According to r2SCAN, Cd₂Ga₂O₅ [R3m] has a formation enthalpy of -1.55 eV per atom.

At the LDA level, CaMg₂NAs [P4/mmm] (remark: doubtful: the gap is so narrow that the bands may be crossed or inverted) shows a theoretical minimum vertical band gap of 0.068 eV.

According to SevenNet-l3i5 (machine-learned potential), Ag₂CuSnS₄ [I-4] has a B_0 of 56 GPa.

According to PBEsol, BeZnS₂ [P-4m2] has an elastic-constant Debye temperature T_D of 476.5 K.

According to optB88-vdW, RhClIBr [C2] has a shear modulus (VRH average) of 10.26 GPa, an isotropic Young's modulus in the Voigt–Reuss–Hill (VRH) scheme of 26.66 GPa, a highest Gamma-point phonon wavenumber of the calculated cell of 280.8 cm^-1 and a Poisson's ratio (Voigt–Reuss–Hill average) of 0.299.

At the r2SCAN level, HfZrSnC [P-3m1] (remark: doubtful) shows an ab-plane electron-phonon resistivity at 300 K of 13.62 μΩ·cm, a λ_e-ph of 0.360 and a mean free path l_e of conduction electrons at 300 K of 9.154 nm.

According to PBEsol, Li4BaN2 [I41/amd] has a softest optical mode frequency at q = 0 (negative if unstable) of 51.39 cm^-1.

At the r2SCAN level, ZrGa₂In [P4/mmm] shows a formation enthalpy of -0.38 eV per atom.